DFT (r2SCAN) gives Pd<sub>7</sub>Te<sub>3</sub> (C2/m) a CIELAB lightness L* of 80, an a* coordinate in CIELAB color space of 0.00, a CIE 1976 b* coordinate of 6 and a chroma in the CIE L*a*b* colour space of 6.
DFT (r2SCAN) gives Zr5FeRh2 (Pbam) a CIELAB lightness L* of 79, an a* coordinate in CIELAB color space of 0.00, a CIE 1976 b* coordinate of 0.00 and a chroma in the CIE L*a*b* colour space of 0.00.